According to r2SCAN ΔSCF on r2SCAN+rVV10 geometries, a surface O atom (bonded to 2 Si; 1.1 Å below the surface's top heavy atom; one of 5 alike) of α-quartz SiO2(10-10) with 7.6 vicinal silanols per nm² (remark: its lab check passed, but had no case like this) has an O 1s BE (vs. E_vac, one-point calibration to experiment) of 538.25 eV, an O 1s BE shift from the substrate signal of 0.14 eV, an initial-state contribution to the O 1s core-level shift relative to the substrate peak of -0.08 eV and a final-state component of the O 1s CLS (referenced to the substrate line) of 0.22 eV.